Computed values

Within vdW-DF-cx, the (10-10) surface of Mg4NiAu2 in R-3m (6.4 Å thin film) is found to have a work function of 3.3 eV. Within LDA, Ta4AuC3 in P63/mmc is found to have a density of states within about 0.4 eV of the Fermi level of 0.392 states/eV per atom. Mg4Y3Cu2 in C2/m was studied in HSE06 (remark: doubtful), where its density of states within about 0.2 eV of the Fermi level equals 0.437 states/eV per atom. Within SevenNet-0 (machine-learned potential), LiCu3ZrSe4 in P-43m is found to have a Poisson's ratio (Hill average) of 0.347, a longitudinal speed of sound in a polycrystal of 3.572 km/s, a transverse speed of sound in a polycrystal of 1.729 km/s and an elastic Debye temperature of 205.6 K. Within r2SCAN, an O_i[0] center in LaTaN2O in Pbcm (40-atom host supercell, chemical potentials taken from the elemental phases) is found to have a formation energy of -0.2 eV. A (110) surface slab of YScAgCu (thickness: approx. 10 Å) was studied in r2SCAN, where its work function equals 3.4 eV. Within r²SCAN+SOC, a Mo_Sb center in Hf4C2SbTe in P-6m2 (on 1 of 4 sublattice sites) (remark: doubtful: it includes the strain energy of another functional's geometry) is found to have a substitution energy of 2.7 eV. Within HSE06, the (010) surface of Sc2IrCoGa4 in Amm2 (8.1 Å film) is found to have a calculated band gap of 0.0 eV. Within HISS, the (100) surface of Ga3Al2P5 in C2 (8.6 Å thin film) is found to have a calculated smallest direct gap of 2.122 eV. The (010) surface of Cu2InSe2S in Cc (11.7 Å thin film) was studied in PET-OMat-S (machine-learned potential), where its surface energy equals 0.4 J/m². Within MACE-MPA-0 (machine-learned potential), Ti4Ni2Al5 in P2/m (remark: doubtful: it relaxed to a cell whose proportions differ from the given one's by over 8%) is found to have a formation energy of -0.4 eV per atom. Within HSE06, the (110) surface of MgZnTe2 in I-42d (15.5 Å film) is found to have a mean distance to the nearest neighbour of 2.670 Å, a distance between the film's outermost nuclei of 13.89 Å and a shortest distance between two atoms of 2.585 Å. LuCoH3 in Cmcm was studied in r²SCAN+rVV10, where its formation energy equals -0.5 eV per atom. Within PBEsol, the (010) surface of K2N2Cl in C2/m (12.6 Å film) is found to have a work function of 1.8 eV. A Mg_In center (site 2 of 2) in NaScIn2Cl6 in R3 (on 1 of 8 sublattice sites) was studied in r2SCAN, where its net spin moment of the cell equals 1 μB and its largest spin moment on one atom equals 0.221 μB. Within PET-OMat-S (machine-learned potential), CrRh2 in P63/mmc is found to have an elastic constant C44 of 106.7 GPa, a Poisson's ratio (Hill average) of 0.263, a longitudinal speed of sound in a polycrystal of 6.244 km/s, a transverse speed of sound in a polycrystal of 3.539 km/s and an elastic Debye temperature of 494.1 K.